Simulation summary

non-crystalline In-Ga oxide of metal composition In:Ga = 1:2, O atom (bonded to 2 In and 2 Ga; 3.81 Å from the defect) at interstitial H (charge -1; as a hydroxyl; nearest metals Ga at 2.4 Å, In at 2.8 Å, Ga at 2.9 Å, Ga at 3.1 Å and Ga at 3.4 Å); HSE06 on r²SCAN geometries (remark: such values missed their lab check; a learned potential made the glass; metals trap two of the electrons, and in HSE06 such forms are almost never as stable as charge +1); NQCC C_Q for ¹⁷O -2.21 MHz
clean anatase-TiO2(101) slab, F atom (in C4F6; bonded to C; F-C 1.34 Å; one of 3 alike) of reacted hexafluorobutadiene (rearranged), coverage 0.86 per nm²; r²SCAN ΔSCF on r²SCAN+rVV10 geometries (remark: not checked against measurements; other products may be lower); F 1s core-electron binding-energy shift relative to molecular C4F6 in the gas phase, F bound to C at 1.31 Å -1.29 eV; initial-state part of the F 1s shift (relative to F bonded to C in gaseous C4F6, F-C 1.31 Å) -0.38 eV; final-state (screening) part of the F 1s shift (relative to F bonded to C in gaseous C4F6, F-C 1.31 Å) -0.91 eV
initially bare diamond(100), with symmetric dimers (2×1), then modified (added F: 4.0 per nm²), recoil ejection of F from the surface, kick along the outward normal to the F atom, which has 1 F-C bond to the surface and is outermost, 1.01 nm² cell at 0 K, one trajectory after a recoil of 5.59 eV; r²SCAN molecular dynamics; force on fluorine directed back towards the surface at 7.6 fs 4.30 eV/Å; force on fluorine directed back towards the surface at 17.61 fs 2.91 eV/Å; force on fluorine directed back towards the surface at 31.84 fs 1.00 eV/Å; force on fluorine directed back towards the surface at 50.04 fs 0.26 eV/Å
HCOOH* → CHOH* + O* on Rh(111) precovered with 3.0 PF3/nm², 1.01 nm² cell; rev-vdW-DF2 (remark: this method missed its lab check on clean surfaces' barriers; the barrier may be too high, as the path starts above the reactants' lowest state; the clean surface's value is doubtful); ΔΔE_TS (covered − clean, each vs. gas phase) -0.07 eV
hydroxyl-terminated monoclinic HfO2 (-111) (terminal OH: 2.3 nm⁻², bridging OH: 2.3 nm⁻², H2O: 2.3 nm⁻²), F atom (bonded to Hf of the surface; accepting an H bond from O) of reacted XeF2 (split into Xe (with no bond to the surface) and 2 × F (on Hf)), coverage 0.76 per nm²; HSE06 ΔSCF on r²SCAN+rVV10 geometries (remark: not checked against measurements; other products may be lower); F 1s binding energy minus that of F bonded to Xe in gaseous XeF2 -2.85 eV
amorphous Al2O3, one triplet O2 molecule; r²SCAN on r²SCAN+rVV10 geometries (remark: not checked against measurements; a learned potential made the glass; the search can miss sites where the gas takes an electron or reacts); dissolution energy at the most favourable site (referenced to the free gas, negative for binding, 5-cell median) 0.75 eV
cubic AlRh (Pm-3m), vacancy-mediated Zn diffusion, on Al's site, paired with a vacancy of Al; RPBE on r²SCAN geometries (remark: not checked against measurements); vacancy–solute binding energy, positive for attraction -0.07 eV
CH3OH(ads) → CH3O(ads) + H(ads) on Ir(111) at an O precoverage of 9.7 nm⁻², 1.03 nm² cell; r²SCAN+rVV10//rev-vdW-DF2 (remark: the same calculation in rev-vdW-DF2 missed its lab check on clean surfaces' barriers; the layer rearranges into a higher form than its reference, and a lower one may exist; the barrier may be too high, as the path starts above the reactants' lowest state; the search may have missed a lower arrangement of the layer); energy barrier for the surface reaction from the adsorbed initial state 1.47 eV; reverse reaction barrier with respect to separately adsorbed products 0.45 eV
low quartz SiO2(10-10) with 7.6 vicinal hydroxyls per nm², C atom (bonded to 3 H and Al; C-Al 1.95 Å) of intact adsorbed AlMe2Cl, coverage 0.76 per nm²; HSE06 ΔSCF on r²SCAN+rVV10 geometries (remark: its lab check passed, but had no case like this); E_B(C 1s) (adsorbate-free surface E_vac = 0, calibrated to one experimental line) 288.64 eV
N_i point defect near the SiO2-on-Si3N4 interface, 1.1 Å into the amorphous SiO2 from interface 2, bonded to 1 N + 1 Si at charge +1, bonded to 3 Si at charge -3; r2SCAN (remark: one site in one model; includes a wider rearrangement of the stack; the defect moves or rebonds away from this site; not converged with the cell's size; the same calculation in HSE06 missed its lab check); Hubbard U of the defect level, U_eff, with q = -1 as the middle charge state 2.93 eV
reaction Si3H8* + Cl* → SiH3SiH2SiH2* + HCl* on Si-terminated PtSi(011) (axes b < a < c) precovered with 6.3 Cl per nm², 1.58 nm² cell; harmonic transition-state theory on rev-vdW-DF2 (remark: this method missed its lab check on clean surfaces' barriers); log10 of the reverse rate constant in s⁻¹ at 300 °C, per site at unit coverages 0.2
reaction Ru(CH3C(CH)CHC(CH2)CH3)* → Ru* + CH3C(CH)CHC(CH2)CH3* on Ru(10-15) precovered with 13.3 O per nm², 1.35 nm² cell; harmonic transition-state theory on optB88-vdW//rev-vdW-DF2 (remark: the same calculation in rev-vdW-DF2 missed its lab check on clean surfaces' barriers; the layer rearranges into a higher form than its reference, and a lower one may exist; the search may have missed a lower arrangement of the layer); lg(k_fwd/s⁻¹) at 200 °C -39.0; lg(k_fwd/s⁻¹) at 300 °C -29.9; lg(k_fwd/s⁻¹) at 400 °C -23.5; log10 of the reverse rate constant in s⁻¹ at 300 °C, per site at unit coverages -23.0
gas-phase dissociative ionization e⁻ + BCl2(OSiMe3) → BCl(OSiMe3) + Cl⁺ + 2 e⁻; CCSD(T)//ωB97X-D3(BJ) (remark: not checked against measurements); minimum energy thermochemically required for the reaction at 0 K 18.03 eV
gas-phase reaction SiMe3(OAc) → SiMe3 + OAc; a collision-limit estimate on CCSD(T)//PBE0-D3(BJ) (remark: not checked against measurements; the program warned about an electronic state); log10(k∞,max/s⁻¹) at 200 °C -37.7; log10(k∞,max/s⁻¹) at 300 °C -27.7; log10(k∞,max/s⁻¹) at 400 °C -20.7
wurtzite AlN (P63mc), B on Al's site next to a vacancy of Al, charge -3, C1 symmetry; r2SCAN (remark: the structure may be metastable in r2SCAN); minimum B-N bond distance at the defect site 1.503 Å; net spin magnetic moment 0 μ_B
GaN, Li dopant on a Ga site paired with a Sc dopant on a Ga site, charge -1, spin 1/2, about C1 symmetry, nucleus: N with 4 Ga at 1.95 to 1.96 Å, 2.99 Å from the atom with the most spin; r²SCAN on HSE06 geometries; e²Qq/h (¹⁴N) 0.17 MHz; spin density integrated over the atom's Voronoi cell 0.050 electrons
diamond-cubic Ge (Fd-3m), Ir on Ge's site, neutral, 1 unpaired electron, 1e20 defects/cm³; PBEsol (partly with r²SCAN force constants) + T-matrix and Boltzmann transport (remark: the same calculation in r2SCAN missed its lab check; leaves out scattering by the defect's spin or reorientation; from a small supercell, whose images affect the defect strongly; the host's gap nearly or wholly closes in this functional; sensitive to a small gap between the defect's levels); lattice thermal conductivity suppression (1 − κ_L/κ_L,0) at 300 K 48 %; additional thermal resistivity at 300 K 19 m K/kW
a free-standing (111) film of 6 cation layers cut from monoclinic (P21/c) Hf0.5Zr0.5O2, Hf and Zr in alternate planes, bare, doped with 2 La for Hf and 1 O vacancy per 49 Å² cell, dopants in the second cation layer; one-shot HSE06 on r²SCAN+rVV10 orbitals and geometries (remark: not checked against measurements); E_sol (from h-La2O3, releasing m-HfO2) 0.038 eV per La
orthorhombic MoN (Pnma), P interstitial, another low site, P takes a site of N and pushes that atom out, P next to 6 Mo and 7 N, host N displaced off the lattice sites, 0.07 Å from the nearest ideal N site; r2SCAN; closest P-Mo contact 2.32 Å; closest P-N contact 2.83 Å
amorphous In-Zn oxide (In:Zn = 1:2), Zn atom (bonded to 5 O at 1.98 to 2.39 Å), defect-free, quenched sample 7; r²SCAN with semicore states (remark: such values missed their lab check; a learned potential made the glass); ⁶⁷Zn quadrupolar coupling constant C_Q 36.5 MHz
4H-CSi (P6_3mc), C antisite on the Si site paired with a Ti dopant on a Si site, 4H polytype, charge -1, C1 symmetry; RPBE at r²SCAN's lattice; interatomic distance d_C–C from the defect C, averaged over 2 adjacent C atoms (single-k-point calculation, 96-site supercell) 1.625 Å
wurtzite ZnO (P63mc), Ag on Zn's site next to a vacancy of Zn, in its lowest form at each charge; HSE06 (remark: not checked against measurements); (-/2-) defect level above the top of the valence band 1.21 eV; pressure coefficient of ε(-1/-2) − E_V 25 meV/GPa; d(E_C − E_T)/dp, -1/-2 level -8 meV/GPa
amorphous multicomponent oxide with In, Ga and Zn cations in a mole ratio of 1:2:1, Ga atom (neighbours O at 1.83, 1.84, 1.87 and 1.92 Å; nearest metal In at 3.09 Å; 3.19 Å from the defect) at an O vacancy (charge +2; the missing O was bonded to 1 In, 2 Ga and 1 Zn; nearest metals In at 2.2 Å, Ga at 2.3 Å, Ga at 2.3 Å, Zn at 2.4 Å and Ga at 3.2 Å); r²SCAN ΔSCF (remark: not checked against measurements; a learned potential made the glass; includes a lasting rearrangement of the glass; without the cell's charged background, about 0.2 eV higher per unit of positive charge); gallium 2p core-level binding energy minus its mean value in the film without defects 0.62 eV
oxygen vacancy near the Al2SiO5/GaN(0001) interface, 4.8 Å into the amorphous Al2SiO5 from interface 2, the N face, (000-1), of GaN against Al2SiO5, at a site bonded to 3 Al, Fermi level at the VBM of GaN, against O2 molecules; HISS (remark: one site in one model; not checked against measurements); defect formation energy in charge state +1 3.19 eV
slab model of the monoclinic ZrO2 (-111) surface (P21/c, free-standing, 6 cation layers), bare, doped with 2 Lu for Zr and 1 O vacancy per 44 Å² cell, dopants in the middle layers; r²SCAN on r²SCAN+rVV10 geometries (remark: not checked against measurements); energy of solution of Lu from cubic bixbyite Lu2O3, releasing monoclinic ZrO2 0.695 eV per Lu; magnitude of the dopant-induced change in the vacuum potential step across the slab 0.04 eV
zinc-blende GeSi, W interstitial, an ordered alloy, charge +1, spin 1/2, about C3v symmetry, nucleus: Ge with 4 Si at 2.40 Å, 4.92 Å from the atom with the most spin; r²SCAN on HSE06 geometries (remark: sensitive to the k-mesh); spin density integrated over the atom's Voronoi cell 0.057 electrons
Cl-terminated Si(001)-(2×1), reaction P(SiH3)3(g) + Cl* → P(SiH3)2* + SiH3Cl(g) (exchange with a surface group; the two bonds swap partners) at a surface Si atom, 2.36 nm² cell; rev-vdW-DF2//r²SCAN+rVV10 (remark: not checked against measurements); transition-state energy above the adsorbed reactants 1.18 eV; energy of the activated complex with the isolated reactants taken as zero 0.83 eV; E(TS) − E(adsorbed products) 0.62 eV
amorphous Ga-Zn oxide (Ga:Zn = 1:2), O atom (bonded to 1 Ga and 3 Zn; 2.86 Å from the defect) at an O vacancy (charge 0; the missing O was bonded to 1 Ga and 2 Zn; nearest metals Zn at 1.6 Å, Zn at 1.6 Å, Ga at 1.6 Å, Zn at 3.3 Å and Zn at 3.4 Å); LAK on r²SCAN geometries (remark: such values missed their lab check; a learned potential made the glass); NQCC C_Q for ¹⁷O -2.82 MHz
non-crystalline Ga-Zn oxide of metal composition Ga:Zn = 5:1, O atom (bonded to 2 Ga and 1 Zn; 3.58 Å from the defect) at an O vacancy (charge 0; the missing O was bonded to 3 Ga; nearest metals Ga at 1.6 Å, Ga at 1.7 Å, Ga at 2.1 Å, Zn at 2.8 Å and Ga at 3.0 Å); r2SCAN (remark: not checked against measurements; a learned potential made the glass; with the core hole its sign may differ); ΔE_B(O 1s, initial state) with respect to the pristine-film O average 0.30 eV; O 1s binding energy shift without final-state effects, relative to the same atom in the absence of the defect -0.17 eV
unfunctionalized RuAl(110), ordered monolayer of the sulfonic acid C12H26O3S (R-SO3H → RSO3* + ½ H2, R = dodecyl); optB88-vdW on rev-vdW-DF2 geometries (remark: this kind of calculation missed its lab check; r2SCAN+rVV10's magnetism here may be an artefact); grafting density σ with the lower energy per molecule (tested at 3.19 and 3.99) 3.19 molecules/nm²
an O vacancy near the interface of SiO2 on Si0.75Ge0.25(001) strained to Si, 5.6 Å into the amorphous SiO2 from interface 1, at a site bonded to 2 Si, Fermi level at the VBM of Si0.75Ge0.25, against O2 molecules; r2SCAN (remark: one site in one model; not checked against measurements); defect formation energy in charge state 0 5.97 eV
InGaZnO4 in the amorphous phase, O atom (bonded to 2 In, 1 Ga and 1 Zn; 2.87 Å from the defect) at an O vacancy with one H 2.4 Å away (charge -1; as H on metal; the missing O was bonded to 3 In and 1 Ga; the metals nearest to the vacant site are Ga at 1.4 Å, In at 1.9 Å, In at 2.1 Å, In at 2.5 Å and Ga at 3.4 Å); r2SCAN (remark: not checked against measurements; a learned potential made the glass; it may ionize in a larger cell; metals trap two of the electrons, and in HSE06 such forms are almost never as stable as charge +1; without the cell's charged background, about 0.2 eV higher per unit of positive charge; with the core hole its sign may differ); ΔE_B(O 1s, initial state) with respect to the pristine-film O average 0.69 eV; O 1s binding energy shift without final-state effects, relative to the same atom in the absence of the defect 0.01 eV